Q: What does r2SCAN meta-GGA give for orthorhombic V₂Na₂Br₅Cl (#38) (remark: not the ground state; doubtful)?
A: The electron effective mass m* is 0.69 m_e.

Q: What does rev-vdW-DF2 give for trigonal Sn₃TiS₄Se₄ (#156) (remark: doubtful: the gap is so narrow that the bands may be inverted)?
A: The electron effective mass m* is 0.90 m_e.

Q: What does r2SCAN meta-GGA give for rhombohedral CsCl₃ (#166)?
A: The electron effective mass m* is 1.10 m_e.

Task: estimate the mBJ result for PbSn3Te4 (Cmmm) (remark: doubtful).
Answer: electron effective mass m* 0.13 m_e

Q: What does r2SCAN meta-GGA give for monoclinic Sn₂ZrHfS₈ (#12)?
A: The electron effective mass m* is 0.25 m_e.

Q: What does HSE06 hybrid DFT give for triclinic GaHg₂CuTeS₃ (#1)?
A: The electron effective mass m* is 0.10 m_e.

Task: estimate the AM05 result for rhombohedral SnMg₄S₄Te (#160).
Answer: electron effective mass m* 0.33 m_e

Task: estimate the r2SCAN+D3(BJ) result for monoclinic GeSnS₂Se₂ (#8) (remark: doubtful).
Answer: electron effective mass m* 0.51 m_e

Q: What does BEEF-vdW give for orthorhombic AlGa₂P₂N (#44)?
A: The electron effective mass m* is 0.16 m_e.

Q: What does AK13 give for monoclinic GaSbO₄ (#13)?
A: The electron effective mass m* is 0.26 m_e.

Q: What does r2SCAN meta-GGA give for In2SiGeO6 (P31m)?
A: The electron effective mass m* is 0.30 m_e.

Q: What does DFT-LDA give for Na2HfBr6 (C2/m)?
A: The electron effective mass m* is 1.43 m_e.

Task: estimate the MN15-L result for Mg2Sn2SSe3 (Pmm2).
Answer: electron effective mass m* 0.27 m_e

Q: What does TM give for rhombohedral Sn₅S₂Se₂Te (#160) (remark: doubtful: the gap is so narrow that the bands may be inverted)?
A: The electron effective mass m* is 0.12 m_e.

Task: estimate the rVV10 result for tetragonal Bi₂Ag₂O₂SSe (#99).
Answer: electron effective mass m* 0.19 m_e

Q: What does HLE16 give for rhombohedral BAl₆P₆As (#160)?
A: The electron effective mass m* is 0.23 m_e.

Q: What does HLE17 give for tetragonal BaSr₂BN₃ (#123)?
A: The electron effective mass m* is 0.41 m_e.

Task: estimate the r2SCAN meta-GGA result for monoclinic TaCsOCl₄ (#5) (remark: doubtful).
Answer: electron effective mass m* 2.04 m_e

Q: What does DFT-LDA give for orthorhombic Li₂H₄O₂BrI (#25)?
A: The electron effective mass m* is 0.36 m_e.

Q: What does WC give for triclinic AlTlZnSe₃Te (#1)?
A: The electron effective mass m* is 0.10 m_e.

Task: estimate the rVV10 result for monoclinic ThCaI₂Br₄ (#5).
Answer: electron effective mass m* 1.15 m_e

Task: estimate the r2SCAN meta-GGA result for AgCuScAlS4 (I-4).
Answer: electron effective mass m* 1.62 m_e

Q: What does WC give for tetragonal BiMgRb (#129)?
A: The electron effective mass m* is 0.05 m_e.

Q: What does HSE06 hybrid DFT give for orthorhombic Ca₃BrCl₅ (#38)?
A: The electron effective mass m* is 0.87 m_e.

Q: What does HLE17 give for cubic ZrSrF₆ (#225) (remark: doubtful)?
A: The electron effective mass m* is 6.75 m_e.

Q: What does DFT (PBEsol) give for Pb4ZnS3Se2 (I4mm) (remark: doubtful: the gap is so narrow that the bands may be inverted)?
A: The electron effective mass m* is 0.22 m_e.

Task: estimate the optB88-vdW result for monoclinic AgLi₃Br₃I (#8).
Answer: electron effective mass m* 0.37 m_e

Task: estimate the DFT (PBEsol) result for rhombohedral Al₅P₂As₂Sb (#160) (remark: doubtful: the gap is so narrow that the bands may be inverted).
Answer: electron effective mass m* 0.32 m_e

Q: What does DFT (PBEsol) give for rhombohedral Cd₅PbS₆ (#146)?
A: The electron effective mass m* is 0.25 m_e.

Q: What does DFT (PBEsol) give for tetragonal AgBa₂SbO₆ (#87) (remark: doubtful)?
A: The electron effective mass m* is 1.94 m_e.

Task: estimate the optB88-vdW result for tetragonal PbSiS₄ (#82) (remark: doubtful: it relaxed to a cell whose proportions differ from the given one's by over 8%).
Answer: electron effective mass m* 0.41 m_e

Task: estimate the r2SCAN meta-GGA result for Cs2ZnF4 (I4/mmm).
Answer: electron effective mass m* 0.46 m_e